First-principles data

Calculations on PdAu4SnAs2 (Immm) with PET-MAD-S 1.6 (machine-learned potential) (remark: doubtful: the cell and its end members may not have kept one structure) yield an energy of mixing from Au5SnAs2 and Pd5SnAs2 in the Immm structure of -12.26 meV/atom.